Calculated properties

PBE+D3(BJ) run on AlBNAs (space group P-6m2), at 3 GPa (remark: without LO-TO splitting) finished: maximum zone-center phonon frequency (no LO-TO splitting) = 976 cm⁻¹